Simulation summary

| Crystal | Symmetry | System | Functional | Remark | Result |
|---|---|---|---|---|---|
| ZnO | P63mc | wurtzite structure, in biaxial tension in (11-20), equal strains in the plane, free along its normal | r²SCAN | - | perpendicular strain ε⊥ at an in-plane biaxial strain of 12% -8.3 %; perpendicular strain ε⊥ at an in-plane biaxial strain of 13% -8.6 %; perpendicular strain ε⊥ at an in-plane biaxial strain of 13.5% -8.6 %; perpendicular strain ε⊥ at an in-plane biaxial strain of 14% -8.6 %; perpendicular strain ε⊥ at an in-plane biaxial strain of 14.2% -8.4 %; perpendicular strain ε⊥ at an in-plane biaxial strain of 14.5% -8.4 % |
| cubic CoAl (cobalt aluminide) | Pm-3m | under equibiaxial tensile strain in the (111) plane, relaxed along the normal | r²SCAN | run without spin, though a magnetic state lies lower at the highest stress | perpendicular strain ε⊥ at an in-plane biaxial strain of 0.8% -0.3 %; perpendicular strain ε⊥ at an in-plane biaxial strain of 2% -0.8 %; perpendicular strain ε⊥ at an in-plane biaxial strain of 4% -1.4 %; perpendicular strain ε⊥ at an in-plane biaxial strain of 6% -1.9 %; perpendicular strain ε⊥ at an in-plane biaxial strain of 8% -2.4 %; perpendicular strain ε⊥ at an in-plane biaxial strain of 10% -2.7 % |
| cubic RhSi (rhodium silicide) | P2_13 | B20 structure, (001)[110] shear, other stresses relaxed | r²SCAN | - | strain perpendicular to the slip plane at a shear strain of 20.1% 3.4 %; strain perpendicular to the slip plane at a shear strain of 21% 4.2 %; strain perpendicular to the slip plane at a shear strain of 21.9% 5.4 %; strain perpendicular to the slip plane at a shear strain of 22.8% 6.6 %; strain perpendicular to the slip plane at a shear strain of 24.5% 8.5 % |
| cubic Mo3Al | Pm-3n | Cr3Si prototype, fully relaxed shear in the (001)[110] slip system | r²SCAN | - | strain perpendicular to the slip plane at a shear strain of 21% 1.4 %; strain perpendicular to the slip plane at a shear strain of 24.5% 1.8 %; strain perpendicular to the slip plane at a shear strain of 28% 2.3 %; strain perpendicular to the slip plane at a shear strain of 31.5% 2.7 %; strain perpendicular to the slip plane at a shear strain of 35% 3.1 %; strain perpendicular to the slip plane at a shear strain of 38.5% 4.1 % |
| cubic AlSb (aluminum antimonide) | F-43m | (111)[1-10] shear loading, all other σij = 0 | r²SCAN | - | strain perpendicular to the slip plane at a shear strain of 1.4% 0.0 %; strain perpendicular to the slip plane at a shear strain of 3.5% 0.0 %; strain perpendicular to the slip plane at a shear strain of 7% 0.1 %; strain perpendicular to the slip plane at a shear strain of 10.5% 0.1 %; strain perpendicular to the slip plane at a shear strain of 14% 0.2 %; strain perpendicular to the slip plane at a shear strain of 17.5% 0.2 % |
| PtAl2 | Fm-3m | fluorite-type structure, in shear on (111) along [-1-12], other stresses relaxed | r²SCAN | past the first instability in r2SCAN | strain perpendicular to the slip plane at a shear strain of 10.5% -1.6 %; strain perpendicular to the slip plane at a shear strain of 11.8% -2.1 %; strain perpendicular to the slip plane at a shear strain of 12.9% -2.5 %; strain perpendicular to the slip plane at a shear strain of 14% -3.0 %; strain perpendicular to the slip plane at a shear strain of 17.5% -5.1 % |
| tetragonal NbAl3 (niobium trialuminide) | I4/mmm | D022 structure, shear on the (001) plane in the [110] direction, remaining stresses relaxed to zero | r²SCAN | - | strain perpendicular to the slip plane at a shear strain of 1.4% 0.0 %; strain perpendicular to the slip plane at a shear strain of 3.5% 0.1 %; strain perpendicular to the slip plane at a shear strain of 7% 0.4 %; strain perpendicular to the slip plane at a shear strain of 10.5% 0.9 %; strain perpendicular to the slip plane at a shear strain of 14% 1.6 %; strain perpendicular to the slip plane at a shear strain of 17.5% 2.4 % |
| tetragonal VAl3 (vanadium trialuminide) | I4/mmm | D022 structure, shear on the (001) plane in the [010] direction, remaining stresses relaxed to zero | r²SCAN | past the first instability in r2SCAN | strain perpendicular to the slip plane at a shear strain of 24.5% 4.3 %; strain perpendicular to the slip plane at a shear strain of 26.8% 4.9 %; strain perpendicular to the slip plane at a shear strain of 28% 5.3 %; strain perpendicular to the slip plane at a shear strain of 29.8% 5.9 % |
| cubic GaSb (gallium antimonide) | F-43m | sheared along [11-2] on the (111) plane with hydrostatic pressure held at 8 GPa, remaining stresses relaxed, stress and strain referenced to the hydrostatically compressed crystal | r²SCAN | - | strain perpendicular to the slip plane at a shear strain of 1.4% 0.0 %; strain perpendicular to the slip plane at a shear strain of 3.5% 0.0 %; strain perpendicular to the slip plane at a shear strain of 7% 0.1 %; strain perpendicular to the slip plane at a shear strain of 10.5% 0.1 %; strain perpendicular to the slip plane at a shear strain of 14% 0.1 %; strain perpendicular to the slip plane at a shear strain of 17.5% 0.0 % |
| GaAs (gallium(III) arsenide) | F-43m | periodically ordered alloy containing 1 Al_Ga per 8 Ga lattice sites, F-43m Ga7AlAs8 cell, zero net charge, (111)[11-2] shear deformation with all other strains free to relax | r²SCAN | - | strain perpendicular to the slip plane at a shear strain of 21% 0.1 %; strain perpendicular to the slip plane at a shear strain of 24.5% 0.0 %; strain perpendicular to the slip plane at a shear strain of 28% -0.2 %; strain perpendicular to the slip plane at a shear strain of 31.5% -0.5 %; strain perpendicular to the slip plane at a shear strain of 35% -0.8 %; strain perpendicular to the slip plane at a shear strain of 38.5% -1.3 % |
| monoclinic Ni3Sn4 | C2/m | Ni3Sn4-type structure, axes b < c < a, β = 105°, in shear on (010) along [001], other stresses relaxed | r²SCAN | - | strain perpendicular to the slip plane at a shear strain of 21% 2.5 %; strain perpendicular to the slip plane at a shear strain of 22.8% 2.9 %; strain perpendicular to the slip plane at a shear strain of 24.5% 3.3 % |
| Ru | Fm-3m | in shear on (001) along [110], other stresses relaxed | r²SCAN | past the first instability in r2SCAN | strain perpendicular to the slip plane at a shear strain of 7% 0.8 %; strain perpendicular to the slip plane at a shear strain of 10.5% 1.8 %; strain perpendicular to the slip plane at a shear strain of 14% 3.0 %; strain perpendicular to the slip plane at a shear strain of 17.5% 4.3 %; strain perpendicular to the slip plane at a shear strain of 21% 5.9 %; strain perpendicular to the slip plane at a shear strain of 24.5% 7.6 % |
| orthorhombic Ag3Sn | Pmmn | Strukturbericht D0_a, b < c < a setting, shearing along [010] on (001), other stresses held at zero | r²SCAN | - | strain perpendicular to the slip plane at a shear strain of 1.4% 0.0 %; strain perpendicular to the slip plane at a shear strain of 3.5% 0.0 %; strain perpendicular to the slip plane at a shear strain of 7% -0.2 %; strain perpendicular to the slip plane at a shear strain of 8.8% -0.3 %; strain perpendicular to the slip plane at a shear strain of 10.5% -0.5 %; strain perpendicular to the slip plane at a shear strain of 12.2% -0.7 % |
| tetragonal Ru2Al3 | I4/mmm | Os2Al3 prototype, fully relaxed shear in the (001)[010] slip system | r²SCAN | - | strain perpendicular to the slip plane at a shear strain of 21% 0.3 %; strain perpendicular to the slip plane at a shear strain of 22.9% 0.3 %; strain perpendicular to the slip plane at a shear strain of 24.5% 0.4 %; strain perpendicular to the slip plane at a shear strain of 26.2% 0.5 %; strain perpendicular to the slip plane at a shear strain of 28% 0.9 % |
| hexagonal HfB2 (hafnium diboride) | P6/mmm | AlB2 prototype, fully relaxed shear in the (0001)[2-1-10] slip system | r²SCAN | - | strain perpendicular to the slip plane at a shear strain of 1.4% 0.0 %; strain perpendicular to the slip plane at a shear strain of 3.5% 0.2 %; strain perpendicular to the slip plane at a shear strain of 7% 0.7 %; strain perpendicular to the slip plane at a shear strain of 10.5% 1.5 %; strain perpendicular to the slip plane at a shear strain of 14% 2.6 %; strain perpendicular to the slip plane at a shear strain of 17.5% 4.0 % |
| cubic NbN (niobium mononitride) | Fm-3m | (110)[001] shear loading, all other σij = 0 | r²SCAN | in r2SCAN the structure is unstable, or nearly so, even before it's strained | strain perpendicular to the slip plane at a shear strain of 15.8% 0.7 %; strain perpendicular to the slip plane at a shear strain of 17.5% 0.7 %; strain perpendicular to the slip plane at a shear strain of 21% 0.5 %; strain perpendicular to the slip plane at a shear strain of 24.5% 0.1 %; strain perpendicular to the slip plane at a shear strain of 28% -0.5 %; strain perpendicular to the slip plane at a shear strain of 31.5% -1.1 % |
| PtSi | Pnma | MnP-type structure, axes b < a < c, in shear on (010) along [100], other stresses relaxed | r²SCAN | in r2SCAN the structure is unstable, or nearly so, even before it's strained; the structure may change to another form before the highest stress | strain perpendicular to the slip plane at a shear strain of 30.6% 1.9 %; strain perpendicular to the slip plane at a shear strain of 31.5% 1.8 %; strain perpendicular to the slip plane at a shear strain of 35% 1.8 %; strain perpendicular to the slip plane at a shear strain of 38.5% 2.6 %; strain perpendicular to the slip plane at a shear strain of 42% 4.1 % |